{"compound": "orthorhombic Na2PdS2", "space_group": "Cmc21, #36", "method": "r²SCAN", "static dielectric constant": 11}